Compound & Case & Functional & Remark & Result \\
\hline
amorphous In-Zn-O with In:Zn = 2:1 & In atom (bonded to 6 O at 2.11 to 2.26 Å), pristine, quenched model 2 & r²SCAN with semicore states & such values missed their lab check, which had only other elements; a learned potential made the glass & C_Q (e²qQ/h) of ¹¹⁵In 177 MHz \\
amorphous-phase InGaZnO$_{4}$ & In atom (bonded to 5 O; to 6 O without the defect; 3.93 Å from the defect) at an O vacancy holding one H (charge -1; as H on metal; the missing O was bonded to 1 In, 1 Ga and 1 Zn; nearest metals In at 1.6 Å, Ga at 1.7 Å, Zn at 2.5 Å, Zn at 2.7 Å and Ga at 3.7 Å) & HSE06 on r²SCAN geometries & such values missed their lab check, which had only other elements; a learned potential made the glass; metals trap two of the electrons, and in HSE06 such forms are almost never as stable as charge +1 & C_Q (e²qQ/h) of ¹¹⁵In 167 MHz \\
amorphous In-Ga-O with In:Ga = 2:1 & In atom (bonded to 5 O; 3.97 Å from the defect) at an O vacancy (charge +2; the missing O was bonded to 3 In and 1 Ga; nearest metals Ga at 2.1 Å, In at 2.2 Å, In at 2.6 Å, In at 2.6 Å and Ga at 3.3 Å) & HSE06 on r²SCAN geometries & such values missed their lab check, which had only other elements; a learned potential made the glass & C_Q (e²qQ/h) of ¹¹⁵In 155 MHz \\
amorphous In-Ga-Zn oxide (In:Ga:Zn = 1:1:2) & In atom (bonded to 5 O; 2.65 Å from the defect) at interstitial H (charge +1; as a hydroxyl; nearest metals In at 2.5 Å, In at 2.6 Å, Zn at 2.7 Å, In at 2.8 Å and Zn at 2.8 Å) & DFT (r2SCAN) & such values missed their lab check, which had only other elements; a learned potential made the glass & C_Q (e²qQ/h) of ¹¹⁵In -334 MHz; quadrupolar asymmetry parameter η$_{Q}$ 0.76 \\
a-In–Ga–Zn–O with cation ratio In:Ga:Zn = 3:1:2 & In atom (bonded to 6 O at 1.99 to 2.54 Å), pristine, quenched model 7 & HSE06 on r²SCAN geometries & such values missed their lab check, which had only other elements; a learned potential made the glass & C_Q (e²qQ/h) of ¹¹⁵In -455 MHz \\
amorphous In-Ga-Zn oxide (In:Ga:Zn = 3:1:1) & In atom (bonded to 6 O; 3.30 Å from the defect) at interstitial H (charge +1; as a hydroxyl; nearest metals In at 2.5 Å, Zn at 2.6 Å, In at 2.8 Å, In at 2.8 Å and Zn at 2.8 Å) & LAK on r²SCAN geometries & such values missed their lab check, which had only other elements; a learned potential made the glass; includes a lasting rearrangement of the glass & C_Q (e²qQ/h) of ¹¹⁵In 187 MHz \\
amorphous In-Ga-Zn oxide (In:Ga:Zn = 2:1:3) & In atom (bonded to 5 O; to 6 O without the defect; 2.44 Å from the defect) at an O vacancy holding one H (charge +1; as H on metal; the missing O was bonded to 2 In and 2 Zn; nearest metals In at 1.9 Å, Zn at 1.9 Å, In at 2.4 Å, Zn at 2.4 Å and Zn at 3.7 Å) & LAK on r²SCAN geometries & such values missed their lab check, which had only other elements; a learned potential made the glass & C_Q (e²qQ/h) of ¹¹⁵In -134 MHz \\
amorphous In2O3 & In atom (bonded to 6 O at 2.10 to 2.29 Å), defect-free, quenched sample 1 & r²SCAN with semicore states & such values missed their lab check, which had only other elements; a learned potential made the glass; the sign means little, as η is near 1 & C_Q (e²qQ/h) of ¹¹⁵In 165 MHz \\